r2SCAN+U shifted to the HSE06 gap gives Cl6 Cr1 Li1 Sn1 [P$\bar{3}$1c, No. 163] a long-wavelength refractive index of 2.07, an ε$_{∞}$ of 4.30, a n(589 nm) of 2.22, a static electronic birefringence of 0.031, a birefringence at 589 nm of 0.050 and an absorption threshold for vertical transitions at α = 1 μm⁻¹ of 2.49 eV. r2SCAN meta-GGA gives La2ZnGa10 [I4/mmm] an elastic constant C$_{11}$ of 88.3 GPa, an elastic constant C$_{12}$ of 80.5 GPa, an elastic constant C$_{13}$ of 43.7 GPa, an elastic constant C$_{33}$ of 146 GPa, an elastic constant C$_{44}$ of 55.2 GPa and an elastic constant C$_{66}$ of 27.7 GPa. r2SCAN meta-GGA gives Al3 Au2 Hf3 Rh1 [P$\bar{6}$2m, No. 189] a ρλ along the worst axis of 49.6 ×10⁻¹⁶ Ω m². r2SCAN meta-GGA predicts that Co3 Mn2 Si1 [Cmmm, No. 65] has a magnetic moment at the Si site of -0.09 μB.